crystal & case & theory & remark & mean Rh-H bond length between added atoms and substrate [angstrom] \\
\hline
fcc Rh(111) with an ordered (1×1) H monolayer & 1×1 surface unit cell & r²SCAN & the layer's order was imposed & 1.82 \\